Calculated properties

Al2TaNbO8 (Cm) | LDA (remark: doubtful: it includes the strain energy of another functional's geometry) | formation energy: -3.26 eV per atom
Hf₂VC₃ (No. 139), B substituting for C (B_{C}) (next to 2 Hf and 4 V), substitution level 1/15 | HSE06 | substitution energy E_sub: -0.18 eV
Ti₂Ag (No. 139), Pd substituting for Ag (Pd_{Ag}), substitution level 1/9 | LDA | electronic DOS in a window of about ±0.4 eV centered on the Fermi energy: 0.829 states/eV per atom
In4BiTe2 (I41/amd), P substituting for Te, 1 in 8 | r2SCAN+D3(BJ)-ATM | substitution energy E_sub: 0.68 eV
GeSiCSn (No. 26), Bi substituting for Sn (Bi_{Sn}), substitution level 1/8 | PET-OMat-S (machine-learned potential) | substitution energy E_sub: 1.10 eV
Hg₃ZnSe₂Te₂ (112̄0) (No. 160), 8.8 Å slab | HSE06 | calculated band gap: 1.52 eV
CsHgTlCl₆ (112̄0) (No. 149), 13.7 Å slab | rev-vdW-DF2 (remark: doubtful: it includes the strain energy of another functional's geometry) | γ_surf: 0.15 J m-2
InBiO₄ (010) (No. 65), 10.6 Å slab | HISS (remark: doubtful: it includes the strain energy of another functional's geometry) | γ_surf: 0.67 J m-2
CdIn₂O₄ (No. 141), Si substituting for O (Si_{O}), substitution level 1/16 | r²SCAN | length of lattice vector a: 6.622 Å | c lattice constant: 9.353 Å | mean distance between the dopant and its 4 nearest neighbours: 2.600 Å | relative change in volume per atom: 4.464 %
Ca₅S₄Se (010) (No. 12), 6.0 Å slab | PET-OMat-S (machine-learned potential) | γ_surf: 0.94 J m-2
LuScTa₂O₈ (No. 3) | MACE-MPA-0+D3(BJ) (machine-learned potential) | mean atomic volume: 12.1 Å3/atom
Ta2RuNiSn2 (I-42d) | r²SCAN | electron effective mass: 0.65 mₑ
MnAl₆ (No. 63), Au substituting for Mn (Au_{Mn}), substitution level 1/4 | AM05 | electronic DOS in a window of about ±0.4 eV centered on the Fermi energy: 0.344 states/eV per atom
TaNb₂WO₈ (No. 44) | rev-vdW-DF2 | electronic DOS in a window of about ±0.4 eV centered on the Fermi energy: 0.449 states/eV per atom
Ga5AlP2As4 (Pmm2), neutral As-on-Ga antisite (site 4 of 5), 24-atom cell | HSE06 | calculated largest gap near E_F: 0.243 eV | calculated energy gap between occupied and unoccupied states: 0.000 eV
PdAgO₂ (No. 10), neutral vacancy on the Pd sublattice (V_{Pd}) (4-fold site), pure-element reservoirs, 24-atom supercell | PBEsol | E_f: 2.23 eV